First-principles data

Compound, System, Theory, Remark, Result
"initially bare Si(100), with buckled dimers (p(2×2)), after adding 13.5 F per nm²", "one impact of a neutral 50 eV Ar atom, incident at 75° from the normal, on a line that passes 1.42 Å from F 0.9 Å above the top and 1.69 Å from F 0.3 Å above the top, slab at 0 K, depths below the host's highest atom, negative above it", r2SCAN molecular dynamics, "one trajectory, not a mean", projectile–nearest-atom separation at 26 fs 2.30 angstrom; projectile–nearest-atom separation at 30.2 fs 2.60 angstrom; projectile–nearest-atom separation at 40.5 fs 1.79 angstrom; projectile–nearest-atom separation at 56.5 fs 2.36 angstrom; projectile–nearest-atom separation at 87.4 fs 2.35 angstrom; projectile–nearest-atom separation at 118.2 fs 3.11 angstrom
pristine platinum (111) surface, "one impact of a neutral 4 eV Xe atom, projectile launched 45° from the normal, aimed to miss one top-layer platinum atom by 1.34 Å and another by 1.03 Å, 0 K substrate, depths taken from the highest host atom, negative above it", r2SCAN molecular dynamics, "one trajectory, not a mean", projectile–nearest-atom separation at 1.3 fs 4.44 angstrom; projectile–nearest-atom separation at 27.2 fs 3.95 angstrom; projectile–nearest-atom separation at 53.6 fs 3.48 angstrom; projectile–nearest-atom separation at 80 fs 3.08 angstrom; projectile–nearest-atom separation at 107 fs 2.79 angstrom; projectile–nearest-atom separation at 136.1 fs 2.64 angstrom